When wz-Al0.75Sc0.25N with Zr and compensating vacancies on 6.25% and 2.08% of the cation lattice sites, respectively ((0001) film at +2% biaxial strain, one quasi-random Al32Sc12Zr3N48 cell) is calculated with r2SCAN+rVV10 (remark: not checked against measurements), the longitudinal sound speed along c at open circuit is 8.43 km/s.
We ran DD-r2SCAN on a Mn-for-Mg substitution (Mn_Mg) in magnesia (in its lowest form at each charge) (remark: not checked against measurements) and found that its transition level above valence band (+1/0) is 3.49 eV, its pressure coefficient of the transition level's height above the valence band (+1/0) is 20 meV/GPa and its pressure coefficient of the transition level's depth below the conduction band (+1/0) is 44 meV/GPa.
We ran PBEsol on the band of the bend of SiH bonded to three Si (2 modes per cell) at the reacting site after the step PH3(g) → PH2* + H* (at two neighbouring top atoms (bare Si and bare Si)) on otherwise H-covered Si(111) (1.2 nm² cell) (remark: not checked against measurements; the product may have lower forms; rough, from few k-points) and found that its infrared intensity (per cell, summed over both in-plane directions) is 650 km/mol.
When the reaction O-[C3H9Si]* + GaMe3 → O-GaMe2* + [C3H9Si]Me (GaMe3 = trimethylgallium) at a full inhibitor layer of (dimethylamino)trimethylsilane (bound by SiMe3(NMe2) + H* → SiC3H9* + C2H7N; 2.7 per nm²), less one molecule per cell, on a-Al2O3 slab with 7.2 surface OH per nm² (1.11 nm² cell) is calculated with ωB97M-V//r2SCAN+rVV10 (remark: not checked against measurements; one patch of a glass that a learned potential made; the slab has a lower form), the reaction energy (from the separated reactants to the adsorbed products) is 0.08 eV and the reaction energy (from the separated reactants to the separated products) is 0.67 eV.
When Mo_i at the pure screw dislocation, b = (1/2)⟨111⟩, in molybdenum (Im-3m) (Burgers vector 1/2⟨111⟩, line along ⟨111⟩, one defect per 8.1 Å of line) is calculated with PBEsol (remark: the same calculation in r2SCAN missed its lab check in other metals; may not be converged with the cell's size), the binding energy to the dislocation (positive if they attract) is 2.67 eV.
When the band of the skeletal bend at Si bonded to C and three O (the higher in wavenumber of 2 such; one mode per cell) at the reacting site after the step O-H* + SiPh(OMe)3 → O-SiPh(OMe)2* + MeOH on amorphous SiO2 with 4.1 OH per nm² (1.5 nm² cell) is calculated with rev-vdW-DF2 (remark: such values missed their lab check in r2SCAN+rVV10; one small patch, and a learned potential made the glass; the product may have lower forms; less sure, as it couples to atoms that were held), the harmonic wavenumber is 746 cm-1.
We ran r2SCAN+rVV10//rev-vdW-DF2 on the reaction SiClN(C(CH3)(NCH3))(CH3)* → Me-amd* + SiCl* on Sc/Si-terminated ScSi(010) (axes c < a < b) (Me-amd: N,N'-dimethylacetamidinate) (remark: not checked against measurements; the program warned about an electronic state; a bond is so stretched that an adsorbate may be little more than its pieces) and found that its reaction energy (each species adsorbed separately) is -1.14 eV.
When Tc substituting for Ga in monoclinic InGaZnO4 (P2/m) (Ga and Zn ordered in rows, charge +2, spin 1, about Cs symmetry, nucleus: In with 6 O at 2.13 to 2.26 Å, 3.67 Å from the atom with the most spin, mean of 2 alike) is calculated with PBEsol on HSE06 geometries, the net spin on the atom (in its Voronoi cell) is 0.006 electrons.
When a defect pair of H in an interstitial position and the O vacancy (H_i–V_O) in monoclinic gallium(III) oxide (on the O site with 4 Ga neighbours at a mean 2.01 Å, net spin 0 μB at charge +3 and 1 μB at charge +2, in a metastable form at charge +2) is calculated with DD-r2SCAN (remark: one charge is never the lowest (negative U); the pair isn't bound at some charges; such values missed their lab check), the relaxation energy (charge +3, from the geometry of charge +2) is 1.25 eV, the Huang Rhys factor (charge +3, from the geometry of charge +2) is 27, the effective phonon energy (charge +3, along the +3/+2 configuration coordinate) is 40 meV and the effective phonon energy (charge +2, along the +3/+2 configuration coordinate) is 39 meV.
When Ru(CO)3 adsorbed on Ru(10-11) is calculated with rev-vdW-DF2 (remark: this method missed its lab check; a ligand is bound by another atom than usual), the formation energy (against Ru(s), CH4(g), H2O(g) and H2(g)) is 3.34 eV.
We ran ωB97M-V//ωB97X-D3(BJ) on gaseous Co(MeCp) (name: (methylcyclopentadienyl)cobalt) and found that its Co 3d share of the orbital emptied by vertical ionization is 92 %, its C 2p share of the orbital emptied by vertical ionization is 6 % and its root-mean-square radius of the orbital emptied by vertical ionization is 1.0 Å.
We ran r2SCAN + transition-state theory with a kT/h prefactor on an undercoordinated Si atom with three Si neighbours near the interface of a HfO2/SiO2 stack on Si(001) (0.6 Å into the Si from interface 4, the lower (001) face of Si against SiO2, total charge 0, reaction: Si-H + H2O → Si-OH + H2) (remark: one path at one site in one model; an end point may not be fully relaxed; the products have a lower arrangement; not checked against measurements) and found that its log10 of the zero-point-corrected reverse rate per second (at 125 °C) is -8.7 and its log10 of the zero-point-corrected reverse rate per second (at 400 °C) is 0.4.